Calculated properties

Crystal, System, Functional, Remark, Result
"amorphous Si3N4 with 4.3 NH2 and 4.3 NH per nm², carrying the product of Mo(C6H6)2 → Mo(C6H6)* + C6H6", "reaction Mo(C6H6)* + H2 → MoH(C6H6)* + H* (with that H on an atom that held the fragment, with further changes of bonds), 1.16 nm² cell, gas at 10 Pa", transition-state theory on rev-vdW-DF2//r2SCAN+rVV10, not checked against measurements; a lower path may exist; includes a rearrangement of the surface; its edge-sharing tetrahedra may be unusually reactive; one patch of a glass that a learned potential made; the adsorbed molecule has a nearly broken bond; the precursor's own reaction is doubtful; the slab has a lower form, "Arrhenius activation energy of the reaction from the adsorbed state (250 °C) 1.23 eV; log10 of the rate constant of the reaction from the adsorbed state in s⁻¹ (250 °C) 1.1; log10 of the forward rate per site in s⁻¹, ignoring the reverse reaction (250 °C) -9.0"
amorphous SiO2 surface with an OH density of 4.1 nm⁻², "reaction [CO2]H* + RuO4 → [CO2]ORuO2(OH)* at a full inhibitor layer of HCOOH (bound by HCOOH + OH* → CHO2* + H2O; 4.1 per nm²), 1.45 nm² cell, gas at 10 Pa", transition-state theory on rev-vdW-DF2//r2SCAN+rVV10, not checked against measurements; an unconfirmed saddle; one patch of a glass that a learned potential made; the slab has a lower form; with estimated vibrations, Arrhenius activation energy of the reaction from the adsorbed state (250 °C) 0.63 eV; log10 of the rate constant of the reaction from the adsorbed state in s⁻¹ (250 °C) 5.0; log10 of the reverse rate constant in s⁻¹ (250 °C) -7.1; log10 of the reaction probability per collision (250 °C) -6.8
clean (110) surface of tungsten, "reaction SiMe2Cl2 → SiC2H6* + Cl* + Cl* (in which further bonds part too; SiMe2Cl2 = dichlorodimethylsilane), 1.13 nm² cell, gas at 10 Pa", transition-state theory on rev-vdW-DF2//r2SCAN+rVV10, this method missed its lab check on sticking probabilities, Arrhenius activation energy of the reaction from the adsorbed state (250 °C) 0.37 eV; log10 of the rate constant of the reaction from the adsorbed state in s⁻¹ (250 °C) 8.6; log10 of the reaction probability per collision (250 °C) -2.1
amorphous Al2O3 surface with an OH density of 7.2 nm⁻², "reaction [C8H17S]* + MoO2Cl2 → Cl* + [C8H17S]MoO2Cl at a full inhibitor layer of 1-octanethiol (bound by OctSH + OH* → C8H17S* + H2O; 4.5 per nm²), 1.11 nm² cell, gas at 10 Pa", transition-state theory on r2SCAN+rVV10, "not checked against measurements; from a constrained structure, not a true saddle; one patch of a glass that a learned potential made; the slab has a lower form; the top may be a constrained point on the way into the layer; with estimated vibrations", Arrhenius activation energy of the reaction from the adsorbed state (400 °C) 0.39 eV; log10 of the prefactor of the reaction from the adsorbed state in s⁻¹ (400 °C) 12.2; log10 of the rate constant of the reaction from the adsorbed state in s⁻¹ (400 °C) 9.3; log10 of the reverse rate constant in s⁻¹ (400 °C) 6.1; log10 of the reaction probability per collision (400 °C) -5.2
amorphous HfO2 surface with an OH density of 6.7 nm⁻², "reaction benzotriazole → C6H4N3* + H* (by N-H scission), 1.19 nm² cell, gas at 10 Pa", transition-state theory on optB88-vdW//r2SCAN+rVV10, r2SCAN+rVV10 missed its lab check on sticking probabilities; one patch of a glass that a learned potential made, "Arrhenius activation energy of the reaction from the adsorbed state (250 °C) 0.07 eV; log10 of the rate constant of the reaction from the adsorbed state in s⁻¹ (250 °C) 12.0; log10 of the forward rate per site in s⁻¹, ignoring the reverse reaction (250 °C) 4.3"
bare TiN(100) slab, "reaction [C6H6N]* + Mo(NMe2)4 → NMe2* + [C6H6N]Mo(NMe2)3 (Mo(NMe2)4 = tetrakis(dimethylamido)molybdenum) at a full inhibitor layer of aniline (bound by aniline → C6H6N* + ½ H2; 4.5 per nm²), 1.78 nm² cell, gas at 10 Pa", transition-state theory on r2SCAN+rVV10, "not checked against measurements; from a constrained structure, not a true saddle; its electronic state is in doubt; with estimated vibrations", Arrhenius activation energy of the reaction from the adsorbed state (250 °C) 4.08 eV; log10 of the prefactor of the reaction from the adsorbed state in s⁻¹ (250 °C) 8.0; log10 of the rate constant of the reaction from the adsorbed state in s⁻¹ (250 °C) -31.3
clean (0001) surface of ruthenium, "reaction RuO4 → RuO3* + O* at a full inhibitor layer of butylamine (bound by BuNH2 → C4H10N* + ½ H2; 2.5 per nm²), 1.57 nm² cell, gas at 10 Pa", transition-state theory on r2SCAN+rVV10, "not checked against measurements; from a constrained structure, not a true saddle; with estimated vibrations", "Arrhenius activation energy of the reaction from the adsorbed state (250 °C) 0.46 eV; log10 of the prefactor of the reaction from the adsorbed state in s⁻¹ (250 °C) 13.2; log10 of the rate constant of the reaction from the adsorbed state in s⁻¹ (250 °C) 8.7; log10 of the reverse rate constant in s⁻¹ (250 °C) 9.4; log10 of the forward rate per site in s⁻¹, ignoring the reverse reaction (250 °C) 4.3"
clean (111) surface of copper, "reaction Hf(NO3)4 → HfN4O12* (with its ring open) at a full inhibitor layer of acetylacetone (enol) (bound by Hacac → C5H7O2* + ½ H2; 2.7 per nm²), 1.48 nm² cell, gas at 10 Pa", transition-state theory on r2SCAN+rVV10, "not checked against measurements; the inhibitors move aside, over an unknown barrier; with estimated vibrations", Arrhenius activation energy of the reaction from the adsorbed state (250 °C) 0.15 eV; log10 of the prefactor of the reaction from the adsorbed state in s⁻¹ (250 °C) 13.1; log10 of the rate constant of the reaction from the adsorbed state in s⁻¹ (250 °C) 11.7; log10 of the reverse rate constant in s⁻¹ (250 °C) -3.9; log10 of the reaction probability per collision (250 °C) 0.0